DFT results

Calculations on the neutral point defect V_Se in NbMoS₂Se₂ in P6̄m2, no. 187 (24-atom cell, from the pure elements) with DFT-LDA (remark: doubtful: it includes the strain energy of another functional's geometry) yield a defect formation energy of 3.25 eV.
Calculations on the neutral point defect V_Si in Th₂SiGeO₈ in I4̄m2, no. 119 (48-atom cell, from the pure elements) with GGA-PBEsol yield a defect formation energy of 15.60 eV.
With r2SCAN+D4, we obtain for the neutral point defect V_Ga in zinc-blende gallium(III) nitride (32-atom cell, N-rich) (remark: doubtful: it includes the strain energy of another functional's geometry) a defect formation energy of 6.17 eV.
Calculations on the neutral point defect V_Sr in SrAl₄ in I4/mmm, no. 139 (25-atom cell, Sr-rich) with GGA-PBE yield a defect formation energy of 2.61 eV.
With GGA-PBE, we obtain for the neutral point defect V_Cd in spinel cadmium indium oxide in Fd3̄m, no. 227 (28-atom cell, from the pure elements) a defect formation energy of 5.44 eV.
With GGA-PBE, we obtain for a neutral Si vacancy in SiGe in Pmma (32-atom cell, Si-rich) a defect formation energy of 3.11 eV.
With r2SCAN+rVV10, we obtain for the neutral point defect V_B in tungsten monoboride in C2/c, no. 15 (32-atom cell, W-rich) (remark: doubtful: it includes the strain energy of another functional's geometry) a defect formation energy of -0.27 eV.
Calculations on the neutral point defect Zrᵢ in ZrPtSe₃Te in P3m1, no. 156 (24-atom cell, from the pure elements) with optB88-vdW (remark: doubtful: it includes the strain energy of another functional's geometry) yield a defect formation energy of -1.26 eV.
With LAK, we obtain for the neutral point defect V_I in demicheleite-(I) (bismuth sulfide iodide) in Pnma, no. 62 (24-atom cell, from the pure elements) (remark: doubtful: it includes the strain energy of another functional's geometry) a defect formation energy of 2.13 eV.
With PBE+D3(BJ), we obtain for the neutral point defect Hᵢ in ordered WSe₀.₅Te₁.₅ in Pm, no. 6 (24-atom cell, from the pure elements) a defect formation energy of 0.59 eV.
Calculations on the neutral point defect V_S (3-fold site) in HfGeZr₂S₈ in P4̄2m, no. 111 (24-atom cell, from the pure elements) with PET-OMat-S (machine-learned potential) yield a defect formation energy of 1.46 eV.
With optB88-vdW, we obtain for the neutral point defect Se_Bi in BiSbSeTe₂ in P1̄, no. 2 (30-atom cell, from the pure elements) (remark: doubtful: it includes the strain energy of another functional's geometry) a defect formation energy of 1.30 eV.